According to DFT (PBEsol), the (100) surface of BaAl2S4 (P4/nbm) (15.3 Å film) has an E_vac − E_VBM of 6.26 eV. At the N12-SX level, the (110) ordered Hg0.5Zn0.5Se surface (I-42d, tetragonal) (10.4-Å-thick slab) shows an E_vac − E_VBM of 5.83 eV. According to r2SCAN+rVV10+SOC, the (110) IrRaNaH6 surface (F-43m, cubic) (8.4-Å-thick slab) (remark: doubtful: the cells may differ in a second way, such as a distortion that only some of them made, so their differences needn't come from the stated change) has an E_vac − E_VBM of 4.54 eV. Experiment gives SnS (Pnma) an ionisation energy of 4.71 eV (single crystal, 300 K, XPS). At the HISS level, the (010) tin monosulfide surface (P212121, orthorhombic) (8.9-Å-thick slab) shows an E_vac − E_VBM of 5.33 eV. According to TASK, the (100) zircon-type holmium orthovanadate surface (7.1-Å-thick slab) has an E_vac − E_VBM of 6.32 eV. According to DFT-LDA, a sheet of Sb2SeTe2 (P21/m) (1 layer) has an E_vac − E_VBM of 5.35 eV. At the r2SCAN+rVV10 level, the (11-20) KHBr2 surface (P63/mmc, hexagonal) (5.1-Å-thick slab) shows an E_vac − E_VBM of 6.97 eV. At the r2SCAN meta-GGA level, the (100) Cd6S5Te surface (C2, monoclinic) (6.3-Å-thick slab) shows an E_vac − E_VBM of 5.80 eV. At the r2SCAN meta-GGA level, the (010) CoZr2S4 surface (Cm, monoclinic) (8.9-Å-thick slab) (remark: doubtful) shows an E_vac − E_VBM of 4.61 eV. According to r2SCAN+rVV10, the (001) surface of ZrSnO4 (C2/c) (7.6 Å film) has an E_vac − E_VBM of 6.72 eV. At the r2SCAN meta-GGA level, the (010) CsS3 surface (P-1, triclinic) (9.1-Å-thick slab) shows an E_vac − E_VBM of 4.35 eV. At the HISS level, the (100) ordered Mg0.2Hg0.4Zn0.4Se surface (I-4m2, tetragonal) (8.3-Å-thick slab) shows an E_vac − E_VBM of 6.35 eV. According to DFT (PBEsol), the (010) surface of BaLaCuS3 (P21/m) (8.1 Å film) has an E_vac − E_VBM of 4.28 eV. According to DFT (PBEsol), the (010) ordered Ga2Se1.5Te1.5 surface (Cm, monoclinic) (8.1-Å-thick slab) has an E_vac − E_VBM of 5.38 eV. At the DFT (PBEsol) level, the (11-20) ordered Cd0.8Zn0.2S surface (R3m, rhombohedral) (6.1-Å-thick slab) shows an E_vac − E_VBM of 5.91 eV. At the DFT (PBEsol) level, the (010) ordered Cd0.6Zn0.4Te surface (Cm, monoclinic) (8.9-Å-thick slab) shows an E_vac − E_VBM of 5.25 eV. According to DFT (PBEsol), the (11-20) lanthanum lutetium oxide surface (P63/mmc, hexagonal) (5.7-Å-thick slab) has an E_vac − E_VBM of 4.15 eV. At the MS0 level, the (11-20) ordered MgSe0.25Te0.75 surface (R3m, rhombohedral) (11.2-Å-thick slab) shows an E_vac − E_VBM of 6.05 eV. According to DFT (PBEsol), the (100) ordered Sn0.5Ge0.5Te surface (Fdd2, orthorhombic) (15.1-Å-thick slab) has an E_vac − E_VBM of 4.49 eV. According to MS0, the (100) MgRb2HF3 surface (Immm, orthorhombic) (6.1-Å-thick slab) has an E_vac − E_VBM of 4.90 eV. At the DFT (PBEsol) level, the (010) ordered InAs0.2Sb0.8 surface (Cm, monoclinic) (6.8-Å-thick slab) shows an E_vac − E_VBM of 4.67 eV. According to HSE06@PBE, the (110) surface of Li2SiO3 (Cmc21) (14.0 Å film) has an E_vac − E_VBM of 7.07 eV. At the DFT-LDA level, the (010) surface of Ge3Si (Pmm2) (6.5 Å film, hydrogen-capped) shows an E_vac − E_VBM of 4.11 eV. According to HSE06 hybrid DFT, the (11-20) surface of NaLiBe2P2 (P-3m1) (5.5 Å film) has an E_vac − E_VBM of 5.07 eV.